Simulation summary

r2SCAN + spin-orbit coupling run on BaAg2SiSe2S2 (C2), electron carriers finished: thermopower at 300 K for a doping level of 1e+18 cm⁻³ = -325 μV K⁻¹, thermopower at 300 K for a doping level of 1e+19 cm⁻³ = -146 μV K⁻¹, thermopower at 300 K for a doping level of 1e+20 cm⁻³ = -51 μV K⁻¹
HSE06 + spin-orbit coupling run on AgCuAl2Se4 (I-42m), electrons finished: thermopower at 300 K for a doping level of 1e+18 cm⁻³ = -268 μV K⁻¹, thermopower at 300 K for a doping level of 1e+19 cm⁻³ = -102 μV K⁻¹, thermopower at 300 K for a doping level of 1e+20 cm⁻³ = -27 μV K⁻¹
r2SCAN + spin-orbit coupling run on Ba2InNbO6 (Fm-3m), electrons finished: thermopower at 300 K for a doping level of 1e+18 cm⁻³ = -732 μV K⁻¹, thermopower at 300 K for a doping level of 1e+19 cm⁻³ = -534 μV K⁻¹, thermopower at 300 K for a doping level of 1e+20 cm⁻³ = -338 μV K⁻¹, thermopower at 300 K for a doping level of 1e+21 cm⁻³ = -156 μV K⁻¹
HSE06 + spin-orbit coupling run on CaIrIn4 (Pmma), p-type carriers finished: thermopower at 300 K for a doping level of 1e+18 cm⁻³ = 1 μV K⁻¹, thermopower at 300 K for a doping level of 1e+19 cm⁻³ = 1 μV K⁻¹, thermopower at 300 K for a doping level of 1e+20 cm⁻³ = 1 μV K⁻¹, thermopower at 300 K for a doping level of 1e+21 cm⁻³ = -1 μV K⁻¹